Calculated properties

| Compound | Symmetry | Case | Functional | Remark | Result |
|---|---|---|---|---|---|
| MoNiCuAl | F$\bar{4}$3m | - | DFT-r2SCAN | - | density of states N(E) averaged over approximately E$_{F}$ ± 0.2 eV 0.647 states/eV per atom; Fermi-surface average of v$_{F}$ 2.398 10⁵ m/s; spin polarization ratio near the Fermi energy 51.33 %; maximum spin magnetic moment on a single atom 1.123 μB |
| Mg6GeO8 | Fm-3m | at 6 GPa | DFT-r2SCAN | - | wavenumber of the lowest-lying optical phonon at the Brillouin zone centre (negative if imaginary) 225.9 1/cm; mean κ$_{lat}$ (T = 300 K) 21.23 W/mK; κ$_{l}$,avg (300 K, no isotope scattering) 22.07 W/mK |
| Sr$_{3}$GaPO$_{3}$ | P6$_{3}$/mmc | - | BLYP+D3(BJ) | doubtful: it includes the strain energy of another functional's geometry | formation energy from the elements -2.18 eV atom⁻¹ |
| HfIn$_{2}$Tl | I$\bar{4}$m2 | - | DFT-HSE06 | without LO-TO splitting | top zone-centre optical mode 152 1/cm |
| Ca$_{4}$Cu$_{3}$AuGa$_{2}$ | Cm | - | BEEF-vdW | - | density of states N(E) averaged over approximately E$_{F}$ ± 0.2 eV 0.482 states/eV per atom |
| Mg$_{2}$YSbO$_{6}$ | R$\bar{3}$ | - | DSH | - | calculated E$_{g}$^dir 7.476 eV |
| WSi | P213 | - | DFT-r2SCAN | - | atomic volume 14.4 Å³ per atom |
| KGaSnSeS3 | P1 | on the lattice of KGaGeSeS3 | DFT-PBEsol | - | calculated E$_{g}$^dir 1.911 eV |